At the r2SCAN+rVV10 level, WZ indium phosphide shows a net magnetic moment μ of 0.00 Bohr magnetons per atom.
According to r2SCAN, CaDy3Ni6P6O2 (Pmma) (remark: 4f moments left out) has a net magnetic moment μ of 0.00 Bohr magnetons per atom.
According to r2SCAN+D4, Nb$_2$Si$_2$P$_5$ (R3m, No. 160) (remark: the magnetic order is undecided) has a net magnetic moment μ of 0.05 Bohr magnetons per atom.
According to r2SCAN, ThSc2Pd (Cmcm) has a net magnetic moment μ of 0.00 Bohr magnetons per atom.
According to LDA, rhodium ditelluride (RhTe$_2$) (P$\bar{3}$m1, No. 164) has a net magnetic moment μ of 0.00 Bohr magnetons per atom.
According to r2SCAN, KNa11Al4F24 (R3) has a net magnetic moment μ of 0.00 Bohr magnetons per atom.
At the r2SCAN+U level, YbFe$_2$F$_6$ (P4$_2$/mnm, No. 136) (remark: the magnetic order is undecided) shows a net magnetic moment μ of 0.00 Bohr magnetons per atom.
According to vdW-DF3-opt2, CuS2 (Pnnm) has a net magnetic moment μ of 0.00 Bohr magnetons per atom.
At the r2SCAN level, Pd$_7$Ge (Fm$\bar{3}$m, No. 225) shows a net magnetic moment μ of 0.00 Bohr magnetons per atom.
According to r2SCAN, barium metatantalate (BaTa$_2$O$_6$) (Fm$\bar{3}$m, No. 225) has a net magnetic moment μ of 0.00 Bohr magnetons per atom.
At the r2SCAN level, Cu$_3$Si$_2$ (R$\bar{3}$m, No. 166) shows a net magnetic moment μ of 0.00 Bohr magnetons per atom.
At the r2SCAN level, SrCo$_2$Al$_9$ (P6/mmm, No. 191) shows a net magnetic moment μ of 0.00 Bohr magnetons per atom.
According to r2SCAN, Ra$_6$IrAu (R3, No. 146) has a net magnetic moment μ of 0.00 Bohr magnetons per atom.
According to PBEsol, TcRu$_2$RhB$_4$ (P$\bar{6}$m2, No. 187) has a net magnetic moment μ of 0.00 Bohr magnetons per atom.
According to r2SCAN, HfIr$_3$B$_4$ (P6$_3$/m, No. 176) has a net magnetic moment μ of 0.00 Bohr magnetons per atom.
According to HSE06, Ag3AsS4 (I-42m) has a net magnetic moment μ of 0.00 Bohr magnetons per atom.
At the r2SCAN+rVV10 level, LiDy$_4$Al$_2$TaO$_{12}$ (P$\bar{1}$, No. 2) (remark: 4f moments left out) shows a net magnetic moment μ of 0.00 Bohr magnetons per atom.
According to PBEsol, HfTaW3Re (R3m) has a net magnetic moment μ of 0.00 Bohr magnetons per atom.
At the r2SCAN level, NaPtRhO$_4$ (Pmmn, No. 59) shows a net magnetic moment μ of 0.00 Bohr magnetons per atom.
According to vdW-DF-cx, Cu3Pd2Au4Te12 (P-31m) has a net magnetic moment μ of 0.00 Bohr magnetons per atom.
At the r2SCAN+rVV10 level, SnSb$_2$ (Cmmm, No. 65) shows a net magnetic moment μ of 0.00 Bohr magnetons per atom.
At the r2SCAN level, BeB$_4$S$_7$ (Cc, No. 9) shows a net magnetic moment μ of 0.00 Bohr magnetons per atom.
According to r2SCAN, chalcopyrite BeSnAs$_2$ has a net magnetic moment μ of 0.00 Bohr magnetons per atom.
At the PBEsol level, AlZr$_4$N$_3$ (P6$_3$/mmc, No. 194) shows a net magnetic moment μ of 0.00 Bohr magnetons per atom.